r2SCAN ΔSCF on r2SCAN+rVV10 geometries gives an F atom (bonded to 2 Hf of the surface; one of 3 alike) of reacted NF3 (split into N (on O) and 3 × F (on Hf)) on clean m-HfO₂(001) (coverage 0.95 per nm²) (remark: its lab check passed, but had no case like this; the surface is metastable, as it has a lower form; other products may be lower) a F 1s binding energy (referenced to the vacuum level of the adsorbate-free surface, calibrated to one measured line) of 690.57 eV.